Simulation summary

monoclinic RuPbO3 (space group #11)
functional: HSEsol
calculated minimum vertical band gap: 1.303 eV
Voigt–Reuss–Hill shear modulus: 40.74 GPa
Hill Young's modulus E_H: 106.1 GPa
Hill-averaged Poisson ratio: 0.302
polycrystalline longitudinal elastic wave velocity v_l: 3.962 km/s
polycrystalline shear wave velocity: 2.108 km/s

Hg7Se5Te2 (space group R3m), -0.75% biaxial strain in the (0001) plane
functional: r2SCAN
elastic strain energy: 0.913 meV/atom
avg. in-plane stress (+ = tension): -0.595 GPa

orthorhombic CuV2 (space group #69)
functional: WC
remark: without LO-TO splitting
highest phonon wavenumber at q = 0 (without LO–TO splitting): 301 cm-1

cubic NCl (space group #216)
functional: rev-vdW-DF2
volume per atom: 17 Å^3/atom